Computed values

rev-vdW-DF2//r2SCAN+rVV10 run on CoSi2(111) with an Si-Co-Si surface trilayer, originally bare, with an adsorbed N density of 3.6 atoms nm⁻², reaction NH3(g) → N(surface) + 3/2 H2(g), 1.10 nm² cell (remark: not checked against measurements; a rebuilt layer, which a real surface needn't reach; this coverage is unstable against its neighbours, or a lower structure was missed) finished: avg. reaction energy, zero to current coverage = 0.54 eV
r2SCAN run on Pt2Si (I4/mmm), in tension along [001], other stresses relaxed finished: transverse strain perpendicular to the loading direction and to [100] at 1% tensile strain = -0.3 %, transverse strain perpendicular to the loading direction and to [100] at 2.5% tensile strain = -0.7 %, transverse strain perpendicular to the loading direction and to [100] at 5% tensile strain = -1.4 %, transverse strain perpendicular to the loading direction and to [100] at 7.5% tensile strain = -2.0 %, transverse strain perpendicular to the loading direction and to [100] at 10% tensile strain = -2.6 %, transverse strain perpendicular to the loading direction and to [100] at 12.5% tensile strain = -3.1 %
DD-PBE0 on HSE06 geometries run on monoclinic zirconia (P2_1/c, No. 14), Y_{Zr}–Si_{Zr} pair, charge 0, spin 1/2, about C1 symmetry, nucleus: Zr with 7 O at 2.05 to 2.22 Å, 2.19 Å from the atom with the most spin (remark: a lower, rearranged state exists; the sign means little, as η is near 1) finished: C_Q(⁹¹Zr) = -29.7 MHz
rev-vdW-DF2 run on the reaction CH3CH2OH* → CH3CHOH* + H* on Ru(0001) precovered with 1.9 chd per nm², 1.59 nm² cell, chd: 1,3-cyclohexadiene (remark: not checked against measurements) finished: reaction energy E_rxn, non-interacting separate adsorbates = -0.20 eV